Simulation summary

According to PET-MAD-S 1.6 (machine-learned potential), VSiGe (P3212) has a formation energy of -0.26 eV per atom.

According to PET-OMat-S (machine-learned potential), Mn3Co2Te6 (R-3) has a formation energy of -0.14 eV per atom.

At the DFT (r2SCAN) level, ZrPd2O6 (P-31m) shows a formation energy of -1.50 eV per atom.

At the r2SCAN+SOC level, Zr4V8W4C7N (Fmm2) (remark: doubtful: it includes the strain energy of another functional's geometry) shows a formation energy of -0.44 eV per atom.